Calculated properties

r2SCAN+rVV10 predicts that bis(tert-butylimido)bis(dimethylamido)molybdenum adsorbed on a full inhibitor layer of acetic acid (bound by AcOH → C2H3O2* + ½ H2; 5.6 per nm²), less one molecule per cell, on TiN(100) (clean surface) (A = 1.78 nm² per cell) has a shortest distance from the molecule's H to the surface's Ti of 2.49 Å, a height of the precursor's Mo above the undisturbed layer's top heavy atom of 1.9 Å and a net Bader charge of the adsorbed molecule of 0.02 e.

rev-vdW-DF2 predicts that cyclo[CH(SiH)CHCHCHCH]* → cyclo[CH(Si)CHCHCHCH]* + H* on Co/Si-terminated CoSi2(110) (remark: not checked against measurements) has a reaction energy (each species adsorbed separately) of 0.03 eV.

transition-state theory on HSE06-D3(BJ)//r2SCAN+rVV10 gives the reaction O-H* + Hf(NMe2)4 → O-Hf(NMe2)3* + HNMe2 (Hf(NMe2)4 = tetrakis(dimethylamido)hafnium) on (0001) facet of wurtzite-type ZnO bearing 5.6 bridging hydroxyl (OH) groups per square nanometer (at a gas pressure of 10 Pa, in a 1.08 nm² simulation cell) (remark: r2SCAN+rVV10 missed its lab check on sticking probabilities; crowded by its periodic images; includes a rearrangement of the surface; the polar slab has an unscreened field) a log10 of the net rate per site in s⁻¹, ignoring competing reactions (150 °C) of 4.1, a log10 of the net rate per site in s⁻¹, ignoring competing reactions (250 °C) of 4.1, a log10 of the net rate per site in s⁻¹, ignoring competing reactions (350 °C) of 4.0 and a log10 of the net rate per site in s⁻¹, ignoring competing reactions (450 °C) of 4.0.

r²SCAN predicts that Ta-substituted ZnO (P63mc, Zn-site dopant fraction 2.78%, dopant concentration 1.2×10²¹ cm⁻³) (periodic array of neutral dopants, at the undoped r2SCAN lattice, second-lowest competing form, site symmetry 3m) (remark: not checked against measurements) has an energy relative to the preferred form with site symmetry 3m of 0.68 eV, a mean nearest-neighbor distance of Ta of 1.878 Å, a shortest nearest-neighbor distance of Ta of 1.874 Å, a longest nearest-neighbor distance of Ta of 1.879 Å and a displacement of Ta from the lattice site of 0.11 Å.

transition-state theory on RPBE gives a single W adatom on one layer of pseudomorphic Pt on Ru(0001) (remark: not checked against measurements; the added element's arrangement is assumed; the prefactor is assumed, and may be tenfold off) a rate per path of hopping in the easiest direction (25 °C) of 7.2e+06 s⁻¹, a rate per path of hopping in the easiest direction (100 °C) of 1.4e+08 s⁻¹, a rate per path of hopping in the easiest direction (250 °C) of 4.5e+09 s⁻¹ and a rate per path of hopping in the easiest direction (400 °C) of 3.3e+10 s⁻¹.

r²SCAN predicts that Ba-doped polar orthorhombic ZrO2 (Pca2₁) with Ba on 3.12% of cation sites and charge-compensating vacancies on 1.56% of O sites ((001) film, 0% biaxial strain, one Zr31BaO63 SQS) (remark: not checked against measurements) has a mean static permittivity (at fixed strain) of 26.2, a static permittivity normal to the film (at fixed strain) of 28.6, a mean optical permittivity of 5.00, a static permittivity along the long axis a (at fixed strain) of 22.5, a static permittivity along b (at fixed strain) of 27.5 and a static permittivity along the polar axis c (at fixed strain) of 28.6.

PBEsol (partly with r2SCAN force constants) + T-matrix and Boltzmann transport predicts that a Mn substitutional in diamond (C) (charge -1, no free-carrier scattering, 1e20 defects/cm³) (remark: the same calculation in r2SCAN missed its lab check on dopants that give free carriers; from a small supercell, whose images affect the defect strongly) has a mean phonon-defect scattering rate from the force-constant change alone (4 THz) of 0.22 ns⁻¹, a mean phonon-defect scattering rate from the force-constant change alone (6 THz) of 1.1 ns⁻¹, a mean phonon-defect scattering rate from the force-constant change alone (8 THz) of 3.8 ns⁻¹, a mean phonon-defect scattering rate from the force-constant change alone (12 THz) of 36 ns⁻¹, a mean phonon-defect scattering rate from the force-constant change alone (16 THz) of 190 ns⁻¹ and a mean phonon-defect scattering rate from the force-constant change alone (24 THz) of 88 ns⁻¹.

RPBE//r2SCAN+rVV10 gives the reaction OH(surface) + HCl(g) → Cl(surface) + H2O(g) on rearranged model of amorphous InGaZnO4 with OH termination in which chlorine replaces 5.2 OH groups per square nanometer (surface area of 1.16 nm² per cell) (remark: not checked against measurements; a rebuilt layer, which a real surface needn't reach; one patch of a glass that a learned potential made) a mean reaction energy (from zero up to this coverage) of -0.45 eV and a mean reaction energy (from 3.4 per nm² up to this coverage) of -0.07 eV.

r2SCAN-D4//ωB97X-D3(BJ) predicts that dissociative electron ionisation of an isolated SiF(OH)2 molecule into Si(OH)2⁺, atomic fluorine and 2 outgoing electrons (remark: not checked against measurements) has a thermochemical threshold energy at 0 K of 13.61 eV.

one-shot HSE06 on r2SCAN+rVV10 orbitals and geometries predicts that a free-standing (110) film of 3 cation layers cut from tetragonal (P42/nmc) HfO2 (indexed on a 3.6 × 3.6 × 5.2 Å cell, bare) (remark: not checked against measurements; the film left that phase as it relaxed, and what it became depends on the search) has an excess energy per surface area (mean of both faces, relative to the crystal) of 1.205 J/m² and an energy relative to the bulk monoclinic (P21/c) phase of 807.2 meV per cation.

ωB97M-V//ωB97X-D3(BJ) predicts that the gas-phase dissociation SnMe3(CH2SiMe3) → SnMe2(CH2SiMe3) + CH3 (remark: not checked against measurements) has a bond dissociation energy at 0 K of 2.99 eV.

harmonic transition-state theory on rev-vdW-DF2 predicts that the reaction CH2CHCH* → CHCHCH* + H* on Al/Rh-terminated RhAl(110) (remark: this method missed its lab check on barriers) has a log10 of the forward rate constant in s⁻¹ (200 °C) of 8.2, a log10 of the forward rate constant in s⁻¹ (300 °C) of 9.1, a log10 of the forward rate constant in s⁻¹ (400 °C) of 9.7 and a log10 of the backward rate constant in s⁻¹ (300 °C, per site at unit coverages) of 8.7.